boron adatom on tungsten (110) | RPBE (remark: not checked against measurements) | E_ads (vs. isolated atom, negative = bound) -6.089 eV
W monomer on Ru(0001) with a quarter of the first-layer atoms replaced by Mg | r2SCAN+rVV10 (remark: this method missed its lab check on metal adatoms; the slab's magnetism may be an artefact; the added element's arrangement is assumed) | E_ads (vs. isolated atom, negative = bound) -7.251 eV
single Ag adatom on 1L-WS2 | HSE06+D3(BJ)//r2SCAN+rVV10 (remark: the same calculation in r2SCAN+rVV10 missed its lab check on metal adatoms) | E_ads (vs. isolated atom, negative = bound) -0.714 eV
isolated Y adatom on graphene | r2SCAN+rVV10 (remark: this method missed its lab check on metal adatoms) | E_ads (vs. isolated atom, negative = bound) -1.730 eV
rhodium adatom on gold (111) | RPBE (remark: the same calculation in r2SCAN+rVV10 missed its lab check on metal adatoms; functionals disagree on its spin) | E_ads (vs. isolated atom, negative = bound) -2.741 eV
single Rh atom adsorbed on the bare (-111) surface of monoclinic HfO2 | r2SCAN+rVV10 (remark: this method missed its lab check on metal adatoms; the adatom is metastable, as it's lower once it enters or rearranges the surface) | E_ads (vs. isolated atom, negative = bound) -2.793 eV
W monomer on Cu(111) with a quarter of the first-layer atoms replaced by Zr | PBEsol (remark: the same calculation in r2SCAN+rVV10 missed its lab check on metal adatoms; the adatom is metastable, as it's lower once it enters or rearranges the surface; the added element's arrangement is assumed) | E_ads (vs. isolated atom, negative = bound) -5.071 eV
single Cr adatom on F-terminated Si(111) (one F per surface Si atom) | PBEsol (remark: the same calculation in r2SCAN+rVV10 missed its lab check on metal adatoms; an idealized termination) | E_ads (vs. isolated atom, negative = bound) -1.576 eV
one W adatom on strained Ti(0001) (εxx = εyy = +1.5%) | RPBE (remark: the same calculation in r2SCAN+rVV10 missed its lab check on metal adatoms; functionals disagree on its spin) | E_ads (vs. isolated atom, negative = bound) -5.372 eV
a single Co adatom on Mo(110) with Ge in a quarter of its top layer | RPBE (remark: the same calculation in r2SCAN+rVV10 missed its lab check on metal adatoms; the added element's arrangement is assumed) | E_ads (vs. isolated atom, negative = bound) -3.451 eV
isolated In atom adsorbed on the basal plane of single-layer 1T-PtSe2 | HSE06+D3(BJ)//r2SCAN+rVV10 (remark: the same calculation in r2SCAN+rVV10 missed its lab check on metal adatoms; D3's coefficients switch near this geometry; may depend on the cell and k-mesh) | E_ads (vs. isolated atom, negative = bound) -1.824 eV
Co_1 on clean ZrN(100) | rev-vdW-DF2 (remark: the same calculation in r2SCAN+rVV10 missed its lab check on metal adatoms; the program warned about an electronic state) | E_ads (vs. isolated atom, negative = bound) -3.252 eV
Co monomer on Al(111) with a quarter of the first-layer atoms replaced by Cu | RPBE (remark: the same calculation in r2SCAN+rVV10 missed its lab check on metal adatoms; the adatom is metastable, as it's lower once it enters or rearranges the surface; functionals disagree on its spin; the added element's arrangement is assumed) | E_ads (vs. isolated atom, negative = bound) -3.075 eV
single W adatom on one pseudomorphic layer of Ru grown on Ir(111) | PBEsol (remark: the same calculation in r2SCAN+rVV10 missed its lab check on metal adatoms; the added element's arrangement is assumed) | E_ads (vs. isolated atom, negative = bound) -8.200 eV
sodium adatom on iron (100) | RPBE (remark: the same calculation in r2SCAN+rVV10 missed its lab check on metal adatoms) | E_ads (vs. isolated atom, negative = bound) -1.425 eV
one Ag adatom on strained Ta(110) (εxx = εyy = +3%) | RPBE (remark: the same calculation in r2SCAN+rVV10 missed its lab check on metal adatoms) | E_ads (vs. isolated atom, negative = bound) -2.568 eV
Hf_1 on clean RuAl(110) | RPBE (remark: the same calculation in r2SCAN+rVV10 missed its lab check on metal adatoms) | E_ads (vs. isolated atom, negative = bound) -6.268 eV
a single Fe adatom on bare TaC(100) | r2SCAN+rVV10 (remark: this method missed its lab check on metal adatoms) | E_ads (vs. isolated atom, negative = bound) -3.173 eV
single Rh adatom on TiN(111), with a full layer of O in the places of the next N, and H on one O in three | r2SCAN+rVV10 (remark: this method missed its lab check on metal adatoms; a lower site may have been missed; the adatom is metastable, as it's lower once it enters or rearranges the surface; it has partly or wholly broken a bond of the surface; an idealized termination) | E_ads (vs. isolated atom, negative = bound) -2.589 eV
isolated Na atom adsorbed on the basal plane of single-layer 1T-PtS2 | rev-vdW-DF2 (remark: the same calculation in r2SCAN+rVV10 missed its lab check on metal adatoms) | E_ads (vs. isolated atom, negative = bound) -1.789 eV
zinc adatom on hafnium (0001) | RPBE (remark: the same calculation in r2SCAN+rVV10 missed its lab check on metal adatoms; the slab's magnetism may be an artefact) | E_ads (vs. isolated atom, negative = bound) -1.221 eV
Cl_1 on clean GaN(10-10) | rev-vdW-DF2 (remark: not checked against measurements) | E_ads (vs. isolated atom, negative = bound) -2.648 eV
a single Hf adatom on Ni(100) | r2SCAN+rVV10 (remark: this method missed its lab check on metal adatoms) | E_ads (vs. isolated atom, negative = bound) -7.035 eV
H_1 on clean InP(110) | rev-vdW-DF2 (remark: not checked against measurements) | E_ads (vs. isolated atom, negative = bound) -2.165 eV